First-principles data

CsK2Lu3O6 (C2/m) / HSE / computed band gap: 5.02 eV